Simulation summary

| Compound | Case | Functional | Average bond length between a P atom in the sixth atomic layer and its host neighbors [Å] |
|---|---|---|---|
| clean InN(0001)-2×2 with In adatoms | neutral P atom on N's site, 1.30 nm² cell | r2SCAN+rVV10 | 2.44 |